Simulation summary

| Compound | Method | Remark | Result |
|---|---|---|---|
| substitutional defect (NH)_S in an unsupported 2H-MoS2 monolayer | rev-vdW-DF2 | not checked against measurements | formation energy when neutral (from N2 gas, H2 gas and α-S) 0.14 eV |
| substitutional defect (NH)_Se in an unsupported 2H-MoSe2 monolayer | r2SCAN+rVV10 | a lower bound, as the guest's own compounds aren't counted; not checked against measurements | ΔHf of the neutral defect, Mo-rich, N referenced to N2 gas and H to H2 gas -1.11 eV; ΔHf of the neutral defect, Se-rich, N referenced to N2 gas and H to H2 gas -0.08 eV |
| Cr substituting for Te in free-standing monolayer 2H-MoTe2 | HSE06 | a hybrid suits the metal reservoir poorly; a lower bound, as the guest's own compounds aren't counted; not checked against measurements | formation energy at q = 0 under molybdenum-rich conditions with body-centered cubic chromium as the Cr source 2.27 eV; formation energy at q = 0 under tellurium-rich conditions with body-centered cubic chromium as the Cr source 2.77 eV |
| Sb substituting for W in free-standing monolayer 2H-WSe2 | HSE06 | not checked against measurements | formation energy when neutral (from solid Sb and bcc W) 5.02 eV |
| P substituting for S in free-standing monolayer 2H-WS2 | r2SCAN+rVV10 | not checked against measurements | formation energy when neutral (from black P and α-S) 2.15 eV |
| Sb substituting for B in free-standing single-layer h-BN | rev-vdW-DF2 | depends on the cell's size; not checked against measurements | neutral-defect formation energy with μ_Sb from solid Sb and μ_B from α-B 4.55 eV |
| Ag-for-Sn substitution in a freestanding 1T-phase SnS2 monolayer | r2SCAN+rVV10 | a lower bound, as the guest's own compounds aren't counted; not checked against measurements | formation energy of the neutral defect under Sn-rich conditions, with μ_Ag referenced to fcc Ag 2.96 eV; formation energy of the neutral defect under S-rich conditions, with μ_Ag referenced to fcc Ag 1.58 eV |